Cu2 O2 Pb2 S2 Zn1 in No. 139 by MACE-MPA-0 (machine-learned potential) (remark: without LO-TO splitting) -> top zone-centre optical mode 487 cm-1
Pt1 Ti5 in No. 12 by PBEsol (remark: without LO-TO splitting) -> top zone-centre optical mode 286 cm-1
Fe1 Ge1 Pb1 in No. 46 by MACE-MPA-0 (machine-learned potential) (remark: without LO-TO splitting) -> top zone-centre optical mode 164 cm-1
USb (uranium antimonide) in No. 194, hexagonal wurtzite as starting point by r2SCAN (remark: doubtful; without LO-TO splitting) -> top zone-centre optical mode 144 cm-1